Compound & Symmetry & Case & Theory & Theoretical E_gap [eV] \\
\hline
PbSnBr₄ & No. 166 & - & rev-vdW-DF2 & 2.1 \\
K₂MgCrF₆ & No. 139 & - & GGA-PBE & 1.2 \\
Nd₂PtO₄ & No. 65 & on the lattice of Nd2NiO4 & GGA-PBEsol & 0.0 \\
BaMoSb₂ & No. 139 & - & RPBE & 0.0 \\
Al₃P₂As & No. 156 & - & revPBE & 1.4 \\
TiCl2 & Fm-3m & - & GGA-PBE & 1.0 \\
Sc₂ZnSi & No. 123 & at 3 GPa & AM05 & 0.0 \\
Ac₃Ge & No. 194 & on the lattice of Ac3Si & AM05 & 0.0 \\
Si₄C₃Ge & No. 38 & +2% uniaxial strain along [001], other dimensions held & r2SCAN+D3(BJ) & 0.0 \\
AuGaSe2 & P3m1 & - & DFT-LDA & 0.0 \\
TaNbCSi & No. 160 & - & GGA-PBEsol & 0.0 \\
Cd₃S₂Se & No. 156 & -1.5% biaxial strain in the (0001) plane & r2SCAN+rVV10 & 1.0 \\
LiBaBi & No. 189 & +2% uniaxial strain along [0001] & GGA-PBEsol & 0.6 \\
KNa₂AuO₂ & No. 44 & - & HSE06@PBE & 1.8 \\
MoSeTe & P63mc & - & HSE06 hybrid DFT & 1.1 \\
AlTaO4 & Cmmm & +2% biaxial strain in the (100) plane & HSE06@PBE & 3.9 \\